DFT results

When an O₂Si≡Si• centre near the SiO₂/Si(110) interface (1.4 Å into the amorphous SiO2 from interface 1, total charge +1, reaction: Si-H + H in a bond of the channel → bare Si + H2) is calculated with HSE06 + transition-state theory with a kT/h prefactor (remark: one path at one site in one model; this method missed its lab check), the log10 of the zero-point-corrected forward rate per second (at 125 °C) is -3.8, the log10 of the zero-point-corrected forward rate per second (at 400 °C) is 3.3, the log10 of the zero-point-corrected reverse rate per second (at 125 °C) is -1.6 and the log10 of the zero-point-corrected reverse rate per second (at 400 °C) is 4.5.